Computed values

Q: What does PBEsol + Kubo-Greenwood give for random substitution of aluminum by zirconium in ruthenium aluminide (RuAl) in Pm3̄m, cubic (concentration 12% on the aluminum sublattice, 6.1 per 100 sites overall, frozen ions, orientationally averaged)?
A: The residual resistivity ρ_0 is 25.4 micro-ohm cm and the ratio of residual resistivity ρ_0 to defect content is 4.1 μΩ cm per % of sites.